DFT results

compound & space group & case & method & remark & result \\
\hline
bare Ag(111) & - & ordered monolayer of the phosphonic acid C10H6F17O3P (R-PO(OH)2 → RPO3* + H2, R = 1H,1H,2H,2H-perfluorodecyl), 2.32 molecules per nm², 1 per cell & rev-vdW-DF2 & this kind of calculation missed its lab check; such tilts were far too large & tail-group tilt (from surface normal) 57 ° \\
Ta_W in free-standing monolayer 2H-WS$_2$ under 2% biaxial compressive strain & - & - & HSE06 & depends on the cell's size; such values missed their lab check & (0/1-) charge transition level above the VBM 0.58 eV; (0/1-) charge transition level below the CBM 1.97 eV; vacuum-referenced (0/-1) charge transition level -5.45 eV \\
alpha-quartz SiO2 & P3221 & Zr on Si's site next to a vacancy of O, net spin 0 μB at charge +2 and 1 μB at charge +1, in a metastable form at charge +1 & HSE06 & it has rearranged away from the named sites; one charge is never the lowest (negative U); an unsure charge correction; such energies were too low in their lab check & vertical transition energy for radiative electron capture, initial charge state +2 1.36 eV; vertical absorption energy for exciting an electron from the defect at charge +1 to the conduction band 4.51 eV; E$_{em}$^vert (h⁺ capture, initial q = +1) 3.31 eV; E$_{abs}$ for hole photoemission to the valence band from q = +2 (vertical) 6.46 eV \\
single Al adatom at a type-A step edge (square microfacet) of Mg(0001) & - & - & r2SCAN+rVV10 & the adatom is metastable, as it's lower once it enters or rearranges the surface & adatom energy at the step bottom relative to the terrace -1.095 eV \\
baddeleyite-type HfO$_2$ & - & Sn$_\text{Hf}$–Y$_\text{Hf}$ pair, charge 0, spin 1/2, about C1 symmetry, nucleus: Hf with 7 O at 2.03 to 2.20 Å, 2.2 Å from the atom with the most spin & HSE06 & the isotropic part lacks core polarization & hafnium-177 hyperfine interaction tensor eigenvalue closest to zero -9.47 MHz; intermediate-magnitude principal value of the ¹⁷⁷Hf hyperfine tensor -10.1 MHz; principal component of A(¹⁷⁷Hf) with the largest absolute value -11.3 MHz \\
diffusion of the interstitial B along the (211) twin boundary in θ-CuAl2 & - & - & RPBE & not checked against measurements & migration energy barrier in the [01$\bar{1}$] direction 1.16 eV; in-plane hopping barrier perpendicular to [01$\bar{1}$] 1.16 eV; lowest-direction migration energy relative to bulk 0.90 eV; migration barrier in the easiest direction minus the bulk's, plus the segregation energy 0.38 eV \\
bulk FeF3 & R-3c & etch reaction FeF3(s) + HCl(g) → FeF2Cl(g) + HF(g) & ωB97M-V//r2SCAN+rVV10 & only r2SCAN+rVV10 has a lab check's verdict & overall reaction energy per atom removed 2.70 eV \\
clean Mo(110) surface & - & surface Mo atom (bonded to 10 Mo, and to 3 C of the adsorbate; 0.1 Å above the adsorbate-free surface's top heavy atom) beside the adsorbed product of the step CoCp2 → Co(C5H5)* + C5H5*, coverage 0.89 × 10¹⁴ cm⁻² & RPBE ΔSCF on r2SCAN+rVV10 geometries & its lab check passed, but had no case like this; the product may have lower forms & Mo 3d5/2 BE (vs. E$_F$, one-point calibration to experiment) 227.78 eV; XPS chemical shift of Mo 3d5/2 from the substrate component -0.12 eV \\